copper telluride (Cu2Te) (Fm-3m, #225)
functional: DFT-r2SCAN
calculated Eg^dir: 0.28 eV

Tl2O (P63mc)
functional: DFT-HSE06
calculated Eg^dir: 1.21 eV

Co2CaGeO6 (C2/m, #12)
functional: DFT-HSE06
calculated Eg^dir: 4.86 eV
calculated band gap with SOC: 4.78 eV

thallium bismuth sulfide (TlBiS4) (P4/nbm, #125)
functional: DFT-HSE06
calculated Eg^dir: 1.48 eV

ZnCs2GeTe4 (C2/c, #15)
functional: DFT-HSE06
calculated Eg^dir: 1.20 eV
calculated band gap with SOC: 1.06 eV

Ta2O3Br3 (Pmmm, #47)
functional: DFT-HSE06
calculated Eg^dir: 1.78 eV
ρ: 5.13 g cm⁻³
formation energy with respect to competing phases: 6 meV per atom

beryllium titanium oxide (BeTiO3) (R-3, #148)
functional: r2SCANh
calculated Eg^dir: 4.62 eV
ρ: 3.65 g cm⁻³
formation energy with respect to competing phases: 247 meV per atom

CaAlSiO4F (C2/c)
functional: DFT-HSE06
calculated Eg^dir: 7.27 eV